With Stillinger-Weber (force field), we obtain for ordered CdS0.5Te0.5 (P3m1, trigonal) a Voigt–Reuss–Hill shear modulus of 26.17 GPa, a VRH Young's modulus of 66.59 GPa, a C11 of 81.09 GPa, a C12 of 31.33 GPa, a C13 of 29.95 GPa and a C33 of 94.60 GPa.